Simulation summary

1. perovskite potassium metatantalate, (110) biaxial strain, ε = -0.5%: r2SCAN-L (remark: doubtful) hole effective mass m_h* harmonically averaged over directions 1.549 m_e